DFT-PBEsol predicts that BiGaO$_3$ in R3c, rhombohedral has a volume of 12.0 Å³ per atom.
SCAN gives NbMoS4 in P-6m2 (under +3% of biaxial strain in the (0001) plane) a density of electronic states g(E) within roughly 0.4 eV on either side of the Fermi level of 0.364 states/eV per atom.
DFT-r2SCAN gives a (010)-oriented ordered Ta$_{0.5}$Nb$_{0.5}$As$_{0.5}$P$_{0.5}$ surface in Pc, monoclinic (14.5 Å thick layer) an average nearest-neighbour interatomic distance of 2.524 Å, a z$_{max}$ − z$_{min}$ of the slab's atomic positions of 13.61 Å and a separation of the closest pair of atoms of 2.391 Å.
optB88-vdW gives In3AlO6 in R3 a calculated largest spacing between adjacent energy levels near the Fermi level of 1.772 eV and a calculated highest occupied to lowest unoccupied eigenvalue gap of 1.772 eV.
DFT-PBEsol gives CsF$_6$NaRbSc in F$\bar{4}$3m, cubic a compression modulus of 40 GPa.
Stillinger-Weber (force field) predicts that ordered Cd$_{0.75}$Hg$_{0.25}$Se in P$\bar{4}$3m, cubic has a volume of 27.8 Å³ per atom.
DFT (LDA) gives the (10-10) surface of NiAgCu2 in P-3m1 (4.6 Å film) (remark: doubtful: it includes the strain energy of another functional's geometry) a specific surface energy of 1.77 J/m2.
DFT-HSE06 gives a (11$\bar{2}$0)-oriented AlCdInO$_4$ surface in R3m, rhombohedral (6.7 Å thick layer) a calculated E$_{gap}$ of 2.65 eV.
HSE06@PBE gives the (100) face of stishovite (O$_2$Si) in P4$_2$/mnm, tetragonal (8.4 Å thick layer) an IP of 10.01 eV. Experimentally, O2Si (amorphous) has an ionisation energy of 9.4 eV.
DFT-PBE gives a (100)-cut slab of Ga$_3$Ti (slab thickness of about 8 Å) a density of electronic states g(E) within roughly 0.2 eV on either side of the Fermi level of 0.725 states/eV per atom.
DFT (LDA) predicts that silver at the potassium position in perovskite F$_3$KMg in Pm$\bar{3}$m, cubic (1 out of 7) (remark: doubtful: it includes the strain energy of another functional's geometry) has a ΔE$_{sub}$ of 4.66 eV.
RPBE predicts that a (001)-oriented orthorhombic PtSi surface in Pnma, orthorhombic (11.9 Å thick layer) has a density of electronic states g(E) within roughly 0.2 eV on either side of the Fermi level of 0.319 states/eV per atom.
DFT-PBEsol gives a neutral germanium-site vacancy (site 2 of 3) in ordered Ge$_{0.375}$Si$_{0.625}$ in Cm, monoclinic (germanium-rich, 32 atoms/cell) a ΔE$_f$ of 3.33 eV.
r²SCAN+rVV10 predicts that neutral antisite germanium on the tin sublattice in ordered Sn$_{0.25}$Si$_{0.25}$Ge$_{0.5}$ in P$\bar{4}$m2, tetragonal (32-atom supercell, referenced to the pure elements) has a ΔE$_f$ of -0.13 eV.
DFT-r2SCAN gives phosphorus at the sulfur position (site 7 of 7) in ordered MoTaS$_{3.5}$Se$_{0.5}$ in P3m1, trigonal (1 out of 21) a density of electronic states g(E) within roughly 0.4 eV on either side of the Fermi level of 0.329 states/eV per atom.
SevenNet-0 (machine-learned potential) predicts that a (111)-oriented simple cubic Ge surface in Pm$\bar{3}$m, cubic (6.2 Å thick layer) has a specific surface energy of 0.53 J/m2. Experimentally, Ge (Fd-3m) has a surface energy of 1.1 J/m² ((111) face).